Computed values

When Si(nPr)(OMe)3 adsorbed on Si(100)-(2×1), with one H on each dimer atom (non-dissociative adsorption, θ = 0.42 nm⁻²) is calculated with rev-vdW-DF2//r²SCAN+rVV10 (remark: not checked against measurements), the electronic adsorption energy ΔE_ads, exothermic negative is -0.49 eV. We ran HSE06-D3//r²SCAN+rVV10 on tBuCOOH adsorbed on amorphous Al2O3 with 7.2 OH per nm² (non-dissociative adsorption, θ = 0.90 nm⁻²) (remark: not checked against measurements; one small patch, and a learned potential made the glass; the surface is metastable, as it has a lower form) and found that its electronic adsorption energy ΔE_ads, exothermic negative is -1.49 eV. When HfCl4(ads) on dehydrated amorphous SiO2, 1.4 free OH per 100 Å², strained Si exposed (non-dissociative adsorption, θ = 0.69 nm⁻²) is calculated with RPA@PBEsol//r²SCAN+rVV10 (remark: not checked against measurements; one small patch, and a learned potential made the glass; the surface is metastable, as it has a lower form; at best metastable, as a reacted form is lower in r2SCAN+rVV10), the electronic adsorption energy ΔE_ads, exothermic negative is -1.02 eV. When Hf(NEtMe)4 adsorbed on fluorinated monoclinic ZrO2(-111), with 18.0 F per nm² (non-dissociative adsorption, θ = 0.75 nm⁻²) is calculated with RPBE-D3//r²SCAN+rVV10 (remark: not checked against measurements; partly dissociated, with a bond stretched by over 18%; the surface is metastable, as it has a lower form; a bond of the surface opens), the electronic adsorption energy ΔE_ads, exothermic negative is -1.69 eV. When the NO/Mo(321) adsorption system is calculated with optB88-vdW//rev-vdW-DF2 (remark: the same calculation in rev-vdW-DF2 missed its lab check; some starts fell apart, so it may be short-lived), the adsorbate binding energy (negative = attractive) is -3.57 eV and the formation energy E_f with respect to gaseous NH3, H2O and H2 is 0.52 eV. We ran ωB97M-V//r²SCAN+rVV10 on atomic O adsorbed on β-Si3N4(0001) with 6.0 Cl and 6.0 NH per nm² (adsorbate loading of 0.67 per nm²) (remark: not checked against measurements; at best metastable, as a reacted form is lower in r2SCAN+rVV10; a bond of the surface opens) and found that its electronic adsorption energy ΔE_ads, exothermic negative is -2.17 eV and its adsorption energy using one-half the total energy of free O2 as the zero is 0.50 eV. When BuNH2 adsorbed on bare Cu(111) (non-dissociative adsorption, θ = 1.14 nm⁻²) is calculated with rev-vdW-DF2 (remark: the same calculation in r2SCAN+rVV10 missed its lab check), the electronic adsorption energy ΔE_ads, exothermic negative is -1.02 eV. When the Si(CH3)3(OH)/Ru(0001) adsorption system is calculated with optB88-vdW//rev-vdW-DF2 (remark: the same calculation in rev-vdW-DF2 missed its lab check), the adsorbate binding energy (negative = attractive) is -0.98 eV and the energy of formation from CH4(g), SiH4(g), H2O(g) and H2(g) is -1.19 eV. We ran RPA@PBEsol//r²SCAN+rVV10 on EtSH adsorbed on fluorinated monoclinic HfO2(-111), with 18.3 F per nm² (non-dissociative adsorption, θ = 0.76 nm⁻²) (remark: not checked against measurements; the surface is metastable, as it has a lower form; a bond of the surface opens) and found that its electronic adsorption energy ΔE_ads, exothermic negative is -0.84 eV. We ran ωB97M-V//r²SCAN+rVV10 on MeOH adsorbed on hydroxylated anatase TiO2(001), with 4.7 terminal OH per nm² (non-dissociative adsorption, θ = 0.78 nm⁻²) (remark: not checked against measurements; the real surface's reconstruction is left out) and found that its electronic adsorption energy ΔE_ads, exothermic negative is -0.74 eV. When dicobalt hexacarbonyl tert-butylacetylene adsorbed on TiN(111), with a full layer of NH in the places of the next N (non-dissociative adsorption, θ = 0.68 nm⁻²) is calculated with r²SCAN+rVV10 (remark: not checked against measurements; an idealized termination), the electronic adsorption energy ΔE_ads, exothermic negative is -1.22 eV. We ran r²SCAN+rVV10//rev-vdW-DF2 on AlH(CH3)F* on Al-terminated RuAl(100) (remark: the same calculation in rev-vdW-DF2 missed its lab check) and found that its adsorbate binding energy (negative = attractive) is -2.64 eV and its E_f (vs. Al(s), CH4(g), HF(g), H2(g)) is -2.81 eV. We ran rev-vdW-DF2 on CH3CH2CHCH2 adsorbed on Rh(111) (remark: this method missed its lab check) and found that its adsorbate binding energy (negative = attractive) is -1.36 eV and its formation energy with CH4(g) and H2(g) as reference states is 2.11 eV. We ran optB88-vdW//rev-vdW-DF2 on SiH2Cl2 adsorbed on Ni/Si-terminated NiSi(111) precovered with 1.9 acac per nm² (1.54 nm² cell, acac: acetylacetonate) (remark: the same calculation in rev-vdW-DF2 missed its lab check on clean surfaces) and found that its adsorbate binding energy (negative = attractive) is -0.48 eV. When WOI surface species on an WSi2(112) slab (tetragonal, Si-terminated) is calculated with rev-vdW-DF2 (remark: this method missed its lab check), the adsorbate binding energy (negative = attractive) is -6.29 eV and the E_f (vs. W(s), HI(g), H2O(g), H2(g)) is -2.19 eV. We ran rev-vdW-DF2//r²SCAN+rVV10 on HfCl4 on a free-standing graphene monolayer (non-dissociative adsorption, θ = 0.77 nm⁻²) (remark: not checked against measurements) and found that its electronic adsorption energy ΔE_ads, exothermic negative is -0.40 eV. We ran rev-vdW-DF2 on C2H4 adsorbed on Si-terminated C49-TiSi2(021) (axes a < c < b) (remark: this method missed its lab check) and found that its adsorbate binding energy (negative = attractive) is -1.18 eV and its formation energy with CH4(g) and H2(g) as reference states is 1.17 eV.